Calculated properties

Task: estimate the MACE-MPA-0 (machine-learned potential) result for LuAuSn (space group F-43m) (at 3 GPa) (remark: without LO-TO splitting).
Answer: highest phonon wavenumber at q = 0 (without LO–TO splitting) 147 cm^-1

Q: What does SevenNet-l3i5 (machine-learned potential) give for hcp cobalt (space group P6₃/mmc) (remark: without LO-TO splitting)?
A: The highest phonon wavenumber at q = 0 (without LO–TO splitting) is 235 cm^-1.